Task: estimate the r2SCAN result for rhombohedral Pd3Se2 (space group No. 155) (at a pressure of 7.5 GPa).
Answer: volume 17.7 Å³ per atom